Crystal	Space group	Case	Theory	Remark	Result
AmOBr	-	sheet, +0.75% biaxial strain in its plane	r2SCAN	doubtful	calculated VBM–CBM gap 0.0 eV
YPd₂Sn₂	I4/mmm, tetragonal	-	PET-MAD-S 1.6 (machine-learned potential)	-	Voigt–Reuss–Hill shear modulus 15.78 GPa; Hill-averaged Young's modulus 44.85 GPa; elastic stiffness coefficient c11 104.6 GPa; elastic stiffness coefficient c12 80.95 GPa; elastic stiffness coefficient c13 91.38 GPa; elastic stiffness coefficient c33 142.0 GPa